DFT results

Formula; System; Method; Remark; Result
substitutional Cl at the Ti site 4.0 Å below the Al-terminated Al3Ti(110) surface; structural relaxation displaces chlorine from the site; rev-vdW-DF2; this method missed its lab check on pure metals; substitution energy (Cl taken from gaseous HCl minus ½ H2, Ti returned to solid Ti) 2.80 eV
substitutional S at the Ta site 3.3 Å below the Si-terminated TaSi2(10-12) surface; structural relaxation displaces sulfur from the site; RPBE on rescaled rev-vdW-DF2 geometries; "the same calculation in rev-vdW-DF2 missed its lab check on pure metals; a host atom moved far off its site; metastable, as a structure with a displaced host atom lies lower"; "substitution energy (S taken from gaseous H2S minus H2, Ta returned to solid Ta) 3.96 eV; segregation energy (from the like site 4.2 Å deep, negative if this site is favored) -0.49 eV"
Al-terminated RuAl(100) slab with Br substituted at one Al site 5.8 Å below the surface; -; RPBE on rescaled rev-vdW-DF2 geometries; the same calculation in rev-vdW-DF2 missed its lab check on pure metals; substitution energy (Br taken from gaseous HBr minus ½ H2, Al returned to solid Al) 5.06 eV
substitutional W at the Si site 5.4 Å below the Sc-terminated ScSi(010) surface; axes c < a < b; rev-vdW-DF2; "this method missed its lab check on pure metals; run without spin, though it may be magnetic"; substitution energy (W taken from solid W, Si returned to solid Si) 3.72 eV